Computed values

When the cesium zinc iridium fluoride CsZnIrF6 in No. 74 is calculated with HSE06, the computed direct gap Eg^dir is 3.75 eV.
We ran PBE on the magnesium ruthenium hydride Mg2RuH4 in No. 63 and found that its computed direct gap Eg^dir is 1.83 eV.
We ran HSE06 on NaGeTaO5 in No. 15 and found that its computed direct gap Eg^dir is 5.17 eV.
We ran HSE06 on the cesium palladium arsenide Cs2PdAs2 in No. 63 and found that its computed direct gap Eg^dir is 1.86 eV.
When RbSb2Se4 in No. 2 is calculated with HSE06, the computed direct gap Eg^dir is 2.00 eV.
When ZnMnO2 in R-3m is calculated with r²SCAN, the computed direct gap Eg^dir is 0.60 eV.
We ran HSEsol on In4IBr3 in No. 25 and found that its computed direct gap Eg^dir is 1.51 eV, its mass per unit volume is 5.32 g/cm3 and its energy above the convex hull of competing phases is 9 meV atom⁻¹.
We ran r2SCAN+U on the calcium iron oxide Ca7Fe2O9 in No. 164 and found that its computed direct gap Eg^dir is 2.90 eV.
When LaSeS in No. 71 is calculated with HSE06, the computed direct gap Eg^dir is 2.31 eV.
When the lead tin sulfide PbSnS2 in No. 26 is calculated with HSE06, the computed direct gap Eg^dir is 1.58 eV.
When CaB2O4 in I-4 is calculated with HSE06, the computed direct gap Eg^dir is 8.70 eV, the mass per unit volume is 3.16 g/cm3 and the energy above the convex hull of competing phases is 91 meV atom⁻¹. In experiments on CaB2O4 (calciborite, Pccn), the density is 2.88 g/cm³ (measured specific gravity).
When B2TeSe2 in Cmcm is calculated with HSE06, the computed direct gap Eg^dir is 1.65 eV.